First-principles data

[RPBE] diffusion of the pair of substitutional Ag and a vacancy on Ni sites along the Σ5 (310)[001] symmetric tilt grain boundary in CsCl-type NiAl (remark: not checked against measurements; a lower path may exist): energy barrier to migration along [001] = 1.90 eV
[DFT (r2SCAN)] interstitial Cl hopping along the (11-22) twin boundary in WC-type TaN (remark: not checked against measurements): energy barrier to migration along [1-100] = 3.05 eV, energy barrier to migration along [11-2-3] = 0.45 eV